First-principles data

formula & space group & functional & result \\
\hline
Ag1 Mg1 Zr1 & P4/nmm, No. 129 & PET-OMat-S (machine-learned potential) & modulus of rigidity (Hill average) 32.59 GPa; E_VRH 83.69 GPa; c11 106.8 GPa; c12 35.41 GPa; c13 53.26 GPa; c33 83.52 GPa \\
ordered HfTa0.5Nb0.5S2Se2 & C2/m, No. 12 & HSE06+D3(BJ) & ΔEf -1.33 eV per atom \\